First-principles data

B2 C1 Pt2 Y1 (I4/mmm) by r2SCAN -> logarithmic moment ω_log of the Eliashberg spectral function at the r2SCAN level 19.1 meV, λL (clean limit, r2SCAN) 57 nm, r2SCAN superconducting coherence length in the clean limit 16 nm, superconducting gap variation over the Fermi surface (r2SCAN) 53 %, λep⟨(ħω)²⟩ with the r²SCAN functional 1761 meV²
In11 S16 (R-3m) by r2SCAN -> logarithmic moment ω_log of the Eliashberg spectral function at the r2SCAN level 13.8 meV, λL (clean limit, r2SCAN) 123 nm, r2SCAN superconducting coherence length in the clean limit 556 nm, superconducting gap variation over the Fermi surface (r2SCAN) 61 %, λep⟨(ħω)²⟩ with the r²SCAN functional 217 meV²
Pt9 Sn1 Ti2 (P4/mmm) by r2SCAN -> logarithmic moment ω_log of the Eliashberg spectral function at the r2SCAN level 10.9 meV, λep⟨(ħω)²⟩ with the r²SCAN functional 36 meV²
Pd3Se4 (C2/m) by r2SCAN -> logarithmic moment ω_log of the Eliashberg spectral function at the r2SCAN level 11.9 meV, λL (clean limit, r2SCAN) 69 nm, r2SCAN superconducting coherence length in the clean limit 619 nm, λep⟨(ħω)²⟩ with the r²SCAN functional 101 meV²
Cu4Ga3Ge (R3) by r2SCAN -> logarithmic moment ω_log of the Eliashberg spectral function at the r2SCAN level 9.2 meV, λL (clean limit, r2SCAN) 45 nm, r2SCAN superconducting coherence length in the clean limit 215 nm, superconducting gap variation over the Fermi surface (r2SCAN) 34 %, λep⟨(ħω)²⟩ with the r²SCAN functional 108 meV²
LaCuGe3 (I4mm) by r2SCAN -> logarithmic moment ω_log of the Eliashberg spectral function at the r2SCAN level 10.9 meV, intrinsic London penetration depth 43 nm, r2SCAN superconducting coherence length in the clean limit 422 nm, superconducting gap variation over the Fermi surface (r2SCAN) 46 %, λep⟨(ħω)²⟩ with the r²SCAN functional 114 meV²
In1 Nb4 Zr2 (I4/mmm) by r2SCAN -> logarithmic moment ω_log of the Eliashberg spectral function at the r2SCAN level 12.3 meV, λL (clean limit, r2SCAN) 61 nm, ξ_clean 17 nm, superconducting gap variation over the Fermi surface (r2SCAN) 41 %, λep⟨(ħω)²⟩ with the r²SCAN functional 286 meV²
H1 N3 Zr4 (R3m) by r2SCAN -> logarithmic moment ω_log of the Eliashberg spectral function at the r2SCAN level 30.8 meV, intrinsic London penetration depth 57 nm, r2SCAN superconducting coherence length in the clean limit 1385 nm, λep⟨(ħω)²⟩ with the r²SCAN functional 718 meV²
Ga2 Ge2 Li1 (I-42d) by r2SCAN -> logarithmic moment ω_log of the Eliashberg spectral function at the r2SCAN level 15.7 meV, λL (clean limit, r2SCAN) 46 nm, r2SCAN superconducting coherence length in the clean limit 546 nm, superconducting gap variation over the Fermi surface (r2SCAN) 13 %, λep⟨(ħω)²⟩ with the r²SCAN functional 213 meV²
As1 La1 Na1 O2 Ru1 Te1 Th1 (P4/nmm) by r2SCAN -> logarithmic moment ω_log of the Eliashberg spectral function at the r2SCAN level 13.6 meV, λL (clean limit, r2SCAN) 156 nm, r2SCAN superconducting coherence length in the clean limit 108 nm, superconducting gap variation over the Fermi surface (r2SCAN) 14 %, λep⟨(ħω)²⟩ with the r²SCAN functional 219 meV²
Nb1 Ru1 Sn1 (F-43m) by r2SCAN -> logarithmic moment ω_log of the Eliashberg spectral function at the r2SCAN level 12.5 meV, λL (clean limit, r2SCAN) 71 nm, r2SCAN superconducting coherence length in the clean limit 8 nm, superconducting gap variation over the Fermi surface (r2SCAN) 11 %, λep⟨(ħω)²⟩ with the r²SCAN functional 368 meV²
C2 Mo2 Ti1 (R-3m) by r2SCAN -> logarithmic moment ω_log of the Eliashberg spectral function at the r2SCAN level 26.9 meV, λL (clean limit, r2SCAN) 44 nm, r2SCAN superconducting coherence length in the clean limit 29 nm, superconducting gap variation over the Fermi surface (r2SCAN) 36 %, λep⟨(ħω)²⟩ with the r²SCAN functional 1397 meV², thermodynamic critical magnetic field at 0 K 195 mT
Ge1 Nb2 (Fddd) by r2SCAN -> logarithmic moment ω_log of the Eliashberg spectral function at the r2SCAN level 14.5 meV, λL (clean limit, r2SCAN) 79 nm, r2SCAN superconducting coherence length in the clean limit 40 nm, superconducting gap variation over the Fermi surface (r2SCAN) 36 %, λep⟨(ħω)²⟩ with the r²SCAN functional 228 meV²
Ga2 Ge4 Sr3 (P31m) by r2SCAN -> logarithmic moment ω_log of the Eliashberg spectral function at the r2SCAN level 9.6 meV, λL (clean limit, r2SCAN) 85 nm, r2SCAN superconducting coherence length in the clean limit 112 nm, superconducting gap variation over the Fermi surface (r2SCAN) 70 %, λep⟨(ħω)²⟩ with the r²SCAN functional 101 meV²
Mo3 N4 Na1 (R3m) by r2SCAN -> logarithmic moment ω_log of the Eliashberg spectral function at the r2SCAN level 37.2 meV, λL (clean limit, r2SCAN) 87 nm, r2SCAN superconducting coherence length in the clean limit 68 nm, superconducting gap variation over the Fermi surface (r2SCAN) 67 %, λep⟨(ħω)²⟩ with the r²SCAN functional 1127 meV²
In1 Nb4 Ti2 Zr1 (P4/mmm) by r2SCAN -> logarithmic moment ω_log of the Eliashberg spectral function at the r2SCAN level 15.1 meV, λL (clean limit, r2SCAN) 61 nm, r2SCAN superconducting coherence length in the clean limit 28 nm, superconducting gap variation over the Fermi surface (r2SCAN) 43 %, λep⟨(ħω)²⟩ with the r²SCAN functional 278 meV²
Cu2 Dy1 Si2 (I4/mmm) by r2SCAN -> logarithmic moment ω_log of the Eliashberg spectral function at the r2SCAN level 20.1 meV, λep⟨(ħω)²⟩ with the r²SCAN functional 169 meV²
rock-salt TiN by r2SCAN -> logarithmic moment ω_log of the Eliashberg spectral function at the r2SCAN level 33.6 meV, λL (clean limit, r2SCAN) 33 nm, r2SCAN superconducting coherence length in the clean limit 49 nm, superconducting gap variation over the Fermi surface (r2SCAN) 36 %, λep⟨(ħω)²⟩ with the r²SCAN functional 1271 meV²
As2 Ge2 Mo5 (C2/m) by r2SCAN -> logarithmic moment ω_log of the Eliashberg spectral function at the r2SCAN level 20.8 meV, λep⟨(ħω)²⟩ with the r²SCAN functional 139 meV²
Ac3 Pd4 (R-3) by r2SCAN -> logarithmic moment ω_log of the Eliashberg spectral function at the r2SCAN level 6.6 meV, λL (clean limit, r2SCAN) 88 nm, r2SCAN superconducting coherence length in the clean limit 1504 nm, λep⟨(ħω)²⟩ with the r²SCAN functional 27 meV²
In1 Ni1 Sc1 (P-62m) by r2SCAN -> logarithmic moment ω_log of the Eliashberg spectral function at the r2SCAN level 13.7 meV, λL (clean limit, r2SCAN) 67 nm, r2SCAN superconducting coherence length in the clean limit 91 nm, superconducting gap variation over the Fermi surface (r2SCAN) 45 %, λep⟨(ħω)²⟩ with the r²SCAN functional 197 meV²
Ge4 In3 Pd1 Rh2 (I4/mmm) by r2SCAN -> logarithmic moment ω_log of the Eliashberg spectral function at the r2SCAN level 13.9 meV, λep⟨(ħω)²⟩ with the r²SCAN functional 84 meV²
Sc1 Se2 Tb1 (R-3m) by r2SCAN -> logarithmic moment ω_log of the Eliashberg spectral function at the r2SCAN level 10.6 meV, intrinsic London penetration depth 54 nm, r2SCAN superconducting coherence length in the clean limit 76 nm, superconducting gap variation over the Fermi surface (r2SCAN) 53 %, λep⟨(ħω)²⟩ with the r²SCAN functional 150 meV²
Hg3 Th1 (P63/mmc) by r2SCAN -> logarithmic moment ω_log of the Eliashberg spectral function at the r2SCAN level 6.2 meV, λL (clean limit, r2SCAN) 59 nm, r2SCAN superconducting coherence length in the clean limit 1366 nm, λ × mean-squared phonon energy 28 meV²